Within r2SCAN on HSE06 geometries, La replacing Al adjacent to an O-site vacancy in α-alumina (charge +1, spin 1/2, about C1 symmetry, nucleus: O with 4 Al at 1.92 to 2.00 Å, 4.25 Å from the atom with the most spin) is found to have an electric quadrupole interaction constant eQV_zz/h of O-17 of 2.86 MHz and a net unpaired spin inside the atomic Voronoi polyhedron of 0.023 electrons.
Within r2SCAN with HSE06 band edges, Co in an interstitial position in hexagonal lanthanum oxide (atoms exchanged with reservoirs of the pure elements) (remark: a lower state may be missing; not checked against measurements) is found to have a formation energy with the Fermi level at midgap of 2.49 eV and an energetically most favorable charge state, Fermi level halfway between VBM and CBM of 1 e.
Ca replacing Hf adjacent to N replacing O in monoclinic hafnium oxide [No. 14] (charge -2, spin 1/2, on the O site with 4 Hf at a mean 2.20 Å, about C1 symmetry, nucleus: O with 2 Hf at 1.96 to 2.04 Å and 1 Ca at 2.21 Å, 2.69 Å from the atom with the most spin) was studied in DD-PBE0 on HSE06 geometries, where its ¹⁷O Fermi contact term equals -10.2 MHz, its anisotropic ¹⁷O hyperfine coupling constant b (A∥ = a + 2b) equals -4.64 MHz, its electric quadrupole interaction constant eQV_zz/h of O-17 equals -0.97 MHz and its net unpaired spin inside the atomic Voronoi polyhedron equals 0.026 electrons.
Within DD-PBE0 on HSE06 geometries, Tc on Ga's site in InGaZnO4 [P2/m] (Ga and Zn ordered in rows, charge 0, spin 2, about Cs symmetry, nucleus: Tc with 5 O at 2.00 to 2.20 Å, part of the defect and with the most spin) (remark: not checked against measurements) is found to have an eQV_zz/h for the technetium-99 nucleus of 15.5 MHz.
Cl replacing O adjacent to Mg replacing Zr in monoclinic zirconia [No. 14] (S = 1/2 center of charge -2 and roughly C1 symmetry, on the O site coordinated by 3 Zr at 2.09 Å on average) was studied in HSE, where its total spin-up minus spin-down population of the Cl atoms equals 0.01 electrons, its total spin-up minus spin-down population of the Mg atoms equals 0.00 electrons, its total spin-up minus spin-down population of the O atoms equals 0.29 electrons and its total spin-up minus spin-down population of the Zr atoms equals 0.70 electrons.
Within LAK with a full core hole on r2SCAN geometries, a random O atom in amorphous multicomponent oxide with In, Ga and Zn cations in a mole ratio of 5:1:3 (pristine) (remark: such values missed their lab check; a learned potential made the glass) is found to have a normalized first moment of the O K-edge XAS (528 to 548 eV, 1 eV broadening, aligned to the measured ZnO peak), averaged across the 5 sites with bonds to 2 In and 1 Zn of 538.27 eV, a normalized first moment of the O K-edge XAS (528 to 548 eV, 1 eV broadening, aligned to the measured ZnO peak), averaged across the 10 sites with bonds to 2 In and 2 Zn of 538.43 eV, a normalized first moment of the O K-edge XAS (528 to 548 eV, 1 eV broadening, aligned to the measured ZnO peak), averaged across the 8 sites with bonds to 3 In and 1 Zn of 538.30 eV, an O K-edge XAS centroid (528–548 eV, 1 eV broadening, calibrated to the measured ZnO peak, averaged over the 3 O sites bonded to 1 In, 1 Ga and 2 Zn) of 538.37 eV and a normalized first moment of the O K-edge XAS (528 to 548 eV, 1 eV broadening, aligned to the measured ZnO peak), averaged across the 3 sites with bonds to 1 In and 3 Zn of 538.43 eV.
An O atom (bonded to 2 In and 1 Ga; 3.51 Å from the defect) at interstitial H (charge -1; as a hydroxyl; nearest metals Zn at 2.4 Å, In at 2.6 Å, In at 2.7 Å, In at 3.0 Å and In at 3.3 Å) in amorphous In-Ga-Zn oxide (In:Ga:Zn = 4:1:1) was studied in r²SCAN (remark: not checked against measurements; a learned potential made the glass; metals trap two of the electrons, and in HSE06 such forms are almost never as stable as charge +1; includes a lasting rearrangement of the glass; without the cell's charged background, about 0.2 eV higher per unit of positive charge; with the core hole its sign may differ), where its initial-state O 1s core-level shift (CLS) from the mean O binding energy in the defect-free film equals -0.14 eV and its initial-state O 1s core-level binding energy shift relative to the same atom in the defect-free structure equals 0.19 eV.
SiH2I2* → SiH2I* + I* on a CoSi(100) slab (Co/Si-terminated) with a preadsorbed Cp coverage of 1.9 nm⁻² (A = 1.56 nm²) was studied in RPBE//rev-vdW-DF2 (remark: the barrier may be too high, as the path starts above the reactants' lowest state; the clean surface's cell may differ in width), where its ΔΔE_TS (covered − clean, each vs. gas phase) equals 0.61 eV.
an isolated Mn atom adsorbed at the B-type ledge of Pd(111) (triangular microfacet geometry) was studied in transition-state theory on r2SCAN+rVV10 with PBEsol's prefactor (remark: this method missed its lab check on barriers; the slab's magnetism may be an artefact; only a scale, as the barrier is under 3 kT), where its per-path rate constant for adatom hopping on the terrace at 250 °C equals 1.6e+11 s⁻¹ and its per-path rate constant for adatom hopping on the terrace at 400 °C equals 2.9e+11 s⁻¹.
Within CCSD(T) with measured sublimation enthalpies and rev-vdW-DF2's formation energy of the solid, the reaction Ti(N(CH3)2)4(g) + SiH4(g) → TiSi(s) + 4 CH3NCH2(g) + 4 H2(g) is found to have a change in enthalpy on reaction, ΔH, at 298 K of 4.13 eV.
a P vacancy near the HfO2/In-terminated InP(001) interface (4.9 Å into the InP from interface 2, the lower cation-terminated (001) face of InP against HfO2, at a site bonded to 4 In) was studied in r²SCAN (remark: one site in one model; a metastable level in HSE06; the same calculation in HSE06 missed its lab check), where its (+1/0) charge transition level above the VBM of InP equals 0.71 eV and its (0/-1) charge transition level above the VBM of InP equals 0.46 eV.
Within r2SCAN+rVV10//rev-vdW-DF2, MoO2(acac)2 adsorbed on Mo(321) precovered with 1.2 acac per nm² (1.67 nm² cell, acac: acetylacetonate) (remark: the same calculation in rev-vdW-DF2 missed its lab check on clean surfaces; an adsorbed state may be short-lived) is found to have a coverage-induced change in adsorption energy from the clean surface (positive if weaker) of 1.01 eV.